First-principles data

formula  space group  case  functional  bulk modulus B [GPa]
Zr3In2Ga  P4/mmm  -  HSE06 hybrid DFT  106
cubic perovskite silver tantalate  -  constrained to the KTaO3 lattice  DFT-LDA  215
Au7Pt  No. 139  -  GGA-PBEsol  187
Ru5Ni2Ge4  No. 156  -  MACE-MPA-0 (machine-learned potential)  216
Nb2NiSb  P21/m  -  GGA-PBEsol  176
YAgAl  No. 44  -  GGA-PBEsol  84
Sr2HfO4  No. 139  pressure: 15 GPa  r2SCAN meta-GGA  199
GeCO4  No. 82  -  optB88-vdW  65
MgScPdNi  No. 216  -  r2SCAN meta-GGA  110
AsNO  Cc  -  HSE06 hybrid DFT  44
AgCu5P  P4/mmm  -  MACE-MPA-0 (machine-learned potential)  111
Ba2Au3Al4As  No. 115  -  GGA-PBEsol  74
CsGeBiI6  No. 149  -  HSE06 hybrid DFT  9
ordered Cd0.25Zn0.75S0.75Se0.25  No. 38  -  PET-MAD-S 1.6 (machine-learned potential)  66
ordered Rb1.5Na0.5AgBi  No. 6  -  GGA-PBEsol  16
RuCu5  No. 123  -  GGA-PBEsol  192